We ran r2SCAN meta-GGA on MnCd (space group Pm3̄m) and found that its volume is 18.2 Å³/atom.